Computed values

Formula	Symmetry	System	Theory	Remark	Result
4H-silicon carbide	-	N-for-C substitution neighboring a Si monovacancy (NC–VSi), on the hexagonal site of C and the quasi-cubic site of Si, net spin 1 μB at charge -2 and 0 μB at charge -3	HISS	-	offset ΔQ of the potential energy curve minima for charge states -2 and -3 0.79 amu^½ Å; maximum atomic displacement between charge states -2 and -3 0.08 Å
surface reaction CH3N(C)CH2CN(CH)CH3_ads → CH3N(C)CH2CNCH3_ads + CH_ads over Co(0001)	-	-	harmonic transition-state theory on r²SCAN+rVV10//rev-vdW-DF2	the same calculation in rev-vdW-DF2 missed its lab check on barriers; its magnetic state may differ from rev-vdW-DF2's	log10 of the forward rate constant in s⁻¹ at 200 °C 5.2; log10 of the forward rate constant in s⁻¹ at 300 °C 6.6; log10 of the forward rate constant in s⁻¹ at 400 °C 7.6; log10 of the backward rate constant in site⁻¹ s⁻¹ at 300 °C and unit coverages -1.9
one adsorbed Cr atom on an Ru(0001) substrate	-	-	transition-state theory on PBEsol with r²SCAN+rVV10's prefactor	the same calculation in r2SCAN+rVV10 missed its lab check on barriers; the saddle is unconfirmed; functionals disagree on its spin	k_hop per path along the easiest direction (T = 25 °C) 93000 s⁻¹; k_hop per path along the easiest direction (T = 100 °C) 2.9e+06 s⁻¹; k_hop per path along the easiest direction (T = 250 °C) 1.5e+08 s⁻¹; k_hop per path along the easiest direction (T = 400 °C) 1.3e+09 s⁻¹
cubic indium oxide	-	N-for-O substitution neighboring a Zr-for-In substitution (NO–ZrIn), in its lowest form at each charge	HSE06 hybrid DFT	the pair may not be bound; not checked against measurements	lowest of the three principal elastic dipole components, charge +2, Fermi level pinned to the VBM (positive = lattice dilation) 0.2 eV; middle of the three eigenvalues of the elastic dipole P, charge state q = +2, Fermi level pinned at the VBM, P > 0 for expansion 4.6 eV; highest principal component of the elastic dipole tensor, P_max (charge state +2, Fermi level at the valence band maximum, positive for expansion of the host) 8.8 eV
Sb-doped Σ3 (111)[1-10] symmetric tilt grain boundary of fcc Cu	-	one solute atom per 0.66 nm²	r2SCAN meta-GGA	only its sign was checked against measurements	Rice-Wang embrittlement energy per solute atom, signed negative for embrittlers and positive for cohesion enhancers, solute at its lowest-energy site on either fracture surface -1.97 eV; solute-induced change in work of separation, with the solute at its most stable site on either fracture surface -0.48 J m⁻²
α-cristobalite SiO2(101) with 4.9 single silanols per nm²	-	band of the Si-O stretch of OH bonded to Si (mixed with the motion of the slab's own bonds; the higher in wavenumber of 2 such; one mode per cell) at the reacting site before the step O-HfCl3* + H2O → O-HfCl2(OH)* + HCl (earlier: HfCl4 binds at O-H and loses Cl as HCl), 1.6 nm² cell	r²SCAN+rVV10	not checked against measurements	infrared intensity I⊥ (per cell, field perpendicular to the surface plane) 5.1 km/mol
gas-phase dissociation CrCp(CO)2(NO)⁺ → CrCp(CO)2⁺ + NO	-	-	ωB97M-V//ωB97X-D3(BJ)	not checked against measurements; far from the other functionals; the double hybrid and the other functionals disagree; spin-contaminated	ΔE_diss(0 K) 1.35 eV
HfZrO4 (HZO)	Cmmm, #65	interstitial Au atom (Au_{i})	DD-RSH-CAM	a lower state may be missing; spin-orbit coupling matters here, and is left out; the carriers may be the host's own; less sure for a partly filled d or f shell; a charge may not be stable; this method missed its lab check	charge-state transition level (4+/3+) referenced to the VBM 1.32 eV; charge-state transition level (4+/3+) under the CBM 5.20 eV
monoclinic hafnium oxide	-	Nb-for-Hf substitution neighboring a Sn-for-Hf substitution (NbHf–SnHf), in its lowest form at each charge	r2SCAN meta-GGA	its two charges lie on unlike sites or axes; not checked against measurements	charge-state transition level (0/2-) referenced to the VBM 3.76 eV; pressure coefficient of ε(0/-2) − EV 44 meV/GPa; pressure dependence of the (0/-2) level depth below EC, d(EC − ET)/dP -39 meV/GPa
gaseous NiF(acac)	-	name: (acetylacetonato)fluoronickel	G0W0@ωB97X-D3(BJ)//ωB97X-D3(BJ)	not checked against measurements	ionisation energy of occupied level 43, counted from the highest, degenerate levels grouped 33.5 eV
freestanding GaN thin film with (11-20) orientation and 10 cation layers derived from the wurtzite structure (P63mc)	-	with 3 H2O taken up on each face per 29 Å² cell	r²SCAN+rVV10	not checked against measurements	cation layer 1 effective coordination number (layers numbered from the surface, mean of top and bottom) 3.9; cation layer 2 effective coordination number (layers numbered from the surface, mean of top and bottom) 4.0; cation layer 3 effective coordination number (layers numbered from the surface, mean of top and bottom) 4.0; cation layer 4 effective coordination number (layers numbered from the surface, mean of top and bottom) 4.0; cation layer 5 effective coordination number (layers numbered from the surface, mean of top and bottom) 4.0
alpha-quartz germanium dioxide	-	Al-for-Ge substitution neighboring a F-for-O substitution (AlGe–FO), charge -1, spin 1/2, about C1 symmetry, nucleus: F with 1 Al at 1.73 Å, part of the defect, 2.29 Å from the atom with the most spin	HSE06 hybrid DFT	this charge is never the stable one; in a test radical the isotropic part was over 25% off the all-electron value	Fermi contact hyperfine constant for ¹⁹F 808 MHz; ¹⁹F axial hyperfine parameter (A∥ − a_iso)/2 176 MHz
amorphous indium zinc oxide with an atomic In:Zn ratio of 5:1	-	In atom (bonded to 5 O; 3.36 Å from the defect) at an O vacancy with one H 2.8 Å away (charge -1; as H on metal; the missing O was bonded to 3 In; the metals nearest to the vacant site are In at 1.5 Å, In at 1.9 Å, In at 2.3 Å, In at 2.8 Å and In at 3.4 Å)	HSE06 on r²SCAN geometries	such values missed their lab check, which had only other elements; a learned potential made the glass; metals trap two of the electrons, and in HSE06 such forms are almost never as stable as charge +1; the sign means little, as η is near 1	quadrupole coupling constant C_Q of ¹¹⁵In 107 MHz
Mg3CdTe4	P-43m	Ge on Mg's site, an ordered alloy, with the pure elements as reservoirs	HSE06 hybrid DFT	not checked against measurements	formation energy with the Fermi level at midgap 2.79 eV; thermodynamically stable charge state at EF = E_VBM + Eg/2 0.00 e; E_f(q = +2, EF = E_VBM) 0.93 eV; E_f(q = +1, EF = E_VBM) 1.69 eV; E_f(q = 0, EF = E_VBM) 2.79 eV
VN (vanadium nitride)	P-6m2, #187	interstitial F atom (F_{i}), most stable site, F next to 3 V and 6 N, F taken from HF with release of H2	r2SCAN meta-GGA	not checked against measurements	heat of solution without zero-point correction 4.74 eV; solution energy E_sol including zero-point energy 4.76 eV
SiCl3I(ads) → SiCl3(ads) + I(ads) on NiSi(010) (Ni/Si termination, b < a < c)	-	-	optB88-vdW//rev-vdW-DF2	the same calculation in rev-vdW-DF2 missed its lab check	activation barrier relative to the adsorbed reactant 0.30 eV; saddle-point energy with respect to the gaseous reactant -0.40 eV
reaction Hf(CH3O)(MeCp)2(CH3)* + H* → Hf(MeCp)2(CH3)* + CH3OH* on Si-terminated HfSi(210) (axes b < c < a)	-	-	rev-vdW-DF2	this method puts whole depositions too far uphill	energy change of the surface reaction, each species adsorbed on its own 0.52 eV
Re (rhenium)	P6_3/mmc, #194	vacancy-mediated migration of Ga, on Re's site, paired with a vacancy of Re	optB86b-vdW on r²SCAN geometries	the same calculation in r2SCAN missed its lab check on differences between solutes	Q with thermal equilibrium vacancies 4.82 eV; activation energy of diffusion at a fixed vacancy concentration 1.48 eV
H–Si(110) (one Si–H bond per top-layer atom)	-	surface Si atom (bonded to H and 3 Si; 2.0 Å below the adsorbate-free surface's top heavy atom) beside intact adsorbed RuO4, coverage 0.80 per nm²	r²SCAN ΔSCF on r²SCAN+rVV10 geometries	its lab check passed, but had no case like this; at best metastable, as a reacted form is lower; a bond of the surface opens	Si 2p3/2 core ionization energy (relative to the vacuum level of the surface with no adsorbate, calibrated using one experimental peak) 104.17 eV; silicon 2p3/2 core-electron binding energy shift (ΔCEBE) from the same level in the substrate 0.29 eV; ΔBE_initial(Si 2p3/2) vs. substrate peak 0.17 eV; Si 2p3/2 final-state shift vs. the substrate line 0.12 eV
the reaction Al(CH3)2Cl* → Al(CH3)2* + Cl* on Al-terminated Al3Ti(110) precovered with 15.0 F per nm²	-	1.4 nm² cell	r²SCAN+rVV10//rev-vdW-DF2	the same calculation in rev-vdW-DF2 missed its lab check on clean surfaces' barriers; the layer has a lower arrangement that the search missed; the surface itself rearranges; the layer rearranges into a higher form than its reference, and a lower one may exist; may include a further rebuilding of the surface; only an estimate, as no saddle converged; it binds differently on the clean surface; the clean surface's value is doubtful	change in apparent activation energy relative to the clean surface, both measured from the gas phase 0.05 eV
Ti5Si3 (pentatitanium trisilicide)	P6_3/mcm, #193	Mn5Si3-type structure, in shear on (01-10) along [2-1-10], other stresses relaxed	r2SCAN meta-GGA	run without spin, though a magnetic state lies lower at the highest stress	bond length d of the most stretched Ti–Ti pair at a shear strain of 0% 3.114 Å; bond length d of the most stretched Ti–Ti pair at a shear strain of 1.4% 3.140 Å; bond length d of the most stretched Ti–Ti pair at a shear strain of 3.5% 3.180 Å; bond length d of the most stretched Ti–Ti pair at a shear strain of 7% 3.252 Å; bond length d of the most stretched Ti–Ti pair at a shear strain of 10.5% 3.331 Å; bond length d of the most stretched Ti–Ti pair at a shear strain of 14% 3.411 Å
Ti2N (dititanium nitride)	P4_2/mnm, #136	one I atom captured by the Ti monovacancy, I next to 8 Ti and 2 N, host N displaced off the lattice sites, including the vacancy's formation, I taken from HI with release of H2, removed Ti referred to the pure element	PBEsol on rescaled r²SCAN geometries	not checked against measurements	heat of solution without zero-point correction 4.83 eV; energy of dissolution (r2SCAN ZPVE included) 4.85 eV
amorphous indium zinc oxide with an atomic In:Zn ratio of 1:3	-	O atom (bonded to 1 In and 3 Zn; 3.77 Å from the defect) at interstitial H (charge -1; as a hydroxyl; nearest metals In at 2.4 Å, In at 2.5 Å, Zn at 2.6 Å, Zn at 2.8 Å and In at 3.0 Å)	HSE06 on r²SCAN geometries	such values missed their lab check; a learned potential made the glass; it may ionize in a larger cell; metals trap two of the electrons, and in HSE06 such forms are almost never as stable as charge +1	¹⁷O quadrupole coupling constant (C_Q) -3.81 MHz
N on O's site with added F near the interface of amorphous Al2O3 on amorphous InGaZnO4	-	0.2 Å into the amorphous InGaZnO4 from interface 1	HISS	one site in one model; shallow levels aren't counted; includes a wider rearrangement of the stack; its depth differs with its charge	preferred charge state for a Fermi level at the valence band top of amorphous InGaZnO4 6 e